* IrB in Cmcm: RPA@r²SCAN (remark: doubtful: it includes the strain energy of another functional's geometry) formation energy per atom -0.18 eV/atom
* orthorhombic AlGaNP in Pmc21, orthorhombic: DFT-r2SCAN formation energy per atom -0.72 eV/atom
* GaAl2B2As5 in R3m: r²SCAN+D3(BJ)-ATM+SOC (remark: doubtful: it includes the strain energy of another functional's geometry) formation energy per atom -0.15 eV/atom
* rhombohedral AuPd2Ba in R-3m, rhombohedral: SCAN (remark: doubtful: it includes the strain energy of another functional's geometry) formation energy per atom -0.58 eV/atom